## monoclinic ZrO2 [P21/c], Cl on O's site next to La on Zr's site, charge +2, on the O site with 3 Zr at 2.05 to 2.16 Å, atom: Zr with 6 O at 2.01 to 2.22 Å and 1 Cl at 2.51 Å, 2.4 Å from the defect
r2SCAN ΔSCF results
remark: such values missed their lab check, which had only other elements
Zr 3d core-level binding energy shift from the defect-free crystal: 0.57 eV
initial-state Zr 3d binding-energy shift with respect to the pristine crystal: 0.62 eV
final-state contribution to the Zr 3d core-level shift relative to the perfect crystal: -0.05 eV

## ZrSiO4 [I41/amd], vacancy of Si next to interstitial H, charge -3, atom: Zr with 8 O at 1.92 to 2.38 Å, 3.5 Å from the defect
r2SCAN ΔSCF results
remark: such values missed their lab check, which had only other elements
Zr 3d core-level binding energy shift from the defect-free crystal: -1.53 eV
initial-state Zr 3d binding-energy shift with respect to the pristine crystal: -1.54 eV
final-state contribution to the Zr 3d core-level shift relative to the perfect crystal: 0.01 eV

## a-ZrO$_2$-coated a-Al$_2$O$_3$, Zr atom (bonded to 6 O at 2.02 to 2.24 Å; 2.1 Å from the defect's centre; 0.8 Å into the amorphous ZrO2 from the interface) at an O vacancy (charge +2; 1.9 Å into the amorphous ZrO2 from the interface) in a stack
PBEsol ΔSCF on HSE06 geometries results
remark: atoms' shifts narrowly missed their lab check; one small model of the interface; includes a wider rearrangement of the stack; atoms move off their sites; the defect has rebonded away from its first site
Zr 3d chemical shift relative to the same atom in the absence of the defect: 0.57 eV
Zr 3d initial-state shift referenced to the same atom without the defect: 0.58 eV
ΔE$_B$^final(Zr 3d), screening term only, vs. the same atom without the defect: -0.01 eV

## orthorhombic Hf0.5Zr0.5O2(100) on amorphous SiO2, Zr atom (bonded to 7 O at 1.99 to 2.71 Å; 6.9 Å from the defect's centre; 1.3 Å into the orthorhombic Hf0.5Zr0.5O2 from the interface) at interstitial H (charge +1; 1.0 Å into the amorphous SiO2 from the interface) in a stack
PBEsol ΔSCF on HSE06 geometries results
remark: atoms' shifts narrowly missed their lab check; one small model of the interface; the alloy is an ordered stand-in
Zr 3d chemical shift relative to the same atom in the absence of the defect: 0.12 eV
Zr 3d initial-state shift referenced to the same atom without the defect: 0.12 eV
ΔE$_B$^final(Zr 3d), screening term only, vs. the same atom without the defect: 0.00 eV